compound	case	method	remark	result
bare TiN(100) surface	reaction [C5H8N]* + Ru(tmm)(CO)3 → [C5H8N]Ru(tmm)(CO)2* + CO (Ru(tmm)(CO)3 = tricarbonyl(trimethylenemethane)ruthenium) at a full inhibitor layer of pentanenitrile (bound by BuCN → C5H8N* + ½ H2; 2.8 per nm²), 1.78 nm² surface unit cell	rev-vdW-DF2//r2SCAN+rVV10	not checked against measurements	TS energy relative to separated reactants 1.17 eV; energy change of reaction from isolated reactants to adsorbed products 0.90 eV; reaction energy from the separated reactants to the separated products 0.66 eV
a-SiO2 slab with 4.1 surface OH per nm²	reaction O-[C3H9Si]* + GaMe3 → O-GaMe2* + [C3H9Si]Me (GaMe3 = trimethylgallium) at a full inhibitor layer of (dimethylamino)trimethylsilane (bound by SiMe3(NMe2) + H* → SiC3H9* + C2H7N; 2.8 per nm²), less one molecule per cell,, 1.45 nm² surface unit cell	r2SCAN+rVV10	not checked against measurements; one patch of a glass that a learned potential made; the slab has a lower form	TS energy relative to separated reactants 1.53 eV; transition-state energy relative to the adsorbed state 2.18 eV
amorphous HfO2 with 6.7 OH per nm²	reaction O-H* + Hf(NEtMe)4 → O-Hf(NEtMe)3* + HNEtMe (Hf(NEtMe)4 = tetrakis(ethylmethylamido)hafnium) at a full inhibitor layer of ethanol (bound by EtOH + OH* → C2H5O* + H2O; 5.9 per nm²), 1.19 nm² cell	optB88-vdW//r2SCAN+rVV10	not checked against measurements; a lower path may exist; from a constrained structure, not a true saddle; one patch of a glass that a learned potential made	TS energy relative to separated reactants 4.25 eV; ΔE‡ shift of the TS level by the inhibitor (inhibited − uninhibited, best site on each) 6.43 eV
Ru(0001) (clean surface)	reaction Ru(EtCp)2 → C14H17Ru* + H* (by C-H scission; Ru(EtCp)2 = bis(ethylcyclopentadienyl)ruthenium) at a full inhibitor layer of 1-hexene (bound by BuCHCH2 → C6H11* + ½ H2; 4.4 per nm²), 1.57 nm² surface unit cell	rev-vdW-DF2//r2SCAN+rVV10	not checked against measurements	TS energy relative to separated reactants 1.66 eV; transition-state energy relative to the adsorbed state 2.36 eV; ΔE‡ shift of the TS level by the inhibitor (inhibited − uninhibited, best site on each) 3.50 eV; energy change of reaction from isolated reactants to adsorbed products 1.00 eV
W(110) (clean surface)	reaction Ru(EtCp)2 → C14H17Ru* + H* (by C-H scission; Ru(EtCp)2 = bis(ethylcyclopentadienyl)ruthenium) at a full inhibitor layer of butanethiol (bound by BuSH → C4H9S* + ½ H2; 6.1 per nm²), 1.48 nm² surface unit cell	r2SCAN+rVV10	not checked against measurements; from a constrained structure, not a true saddle	TS energy relative to separated reactants 5.48 eV; transition-state energy relative to the adsorbed state 5.93 eV; ΔE‡ shift of the TS level by the inhibitor (inhibited − uninhibited, best site on each) 9.50 eV
bare Cu(111)	reaction [C4H9S]* + HfCp2Me2 → Me* + [C4H9S]Hf(C5H5)2Me (HfCp2Me2 = bis(cyclopentadienyl)dimethylhafnium) at a full inhibitor layer of butanethiol (bound by BuSH → C4H9S* + ½ H2; 6.1 per nm²), less one molecule per cell,, 1.48 nm² cell	r2SCAN+rVV10	not checked against measurements; a structure isn't fully relaxed; from a constrained structure, not a true saddle	TS energy relative to separated reactants 3.14 eV; transition-state energy relative to the adsorbed state 3.77 eV
a-Al2O3 slab with 7.2 surface OH per nm²	reaction O-H* + WOCl4 → O-WOCl3* + HCl at a full inhibitor layer of aniline (bound by aniline + OH* → C6H6N* + H2O; 4.5 per nm²), 1.11 nm² surface unit cell	HSE06-D3(BJ)//r2SCAN+rVV10	not checked against measurements; from a constrained structure, not a true saddle; its electronic state is in doubt; one patch of a glass that a learned potential made; the slab has a lower form	TS energy relative to separated reactants 3.35 eV; transition-state energy relative to the adsorbed state 3.90 eV; ΔE‡ shift of the TS level by the inhibitor (inhibited − uninhibited, best site on each) 4.85 eV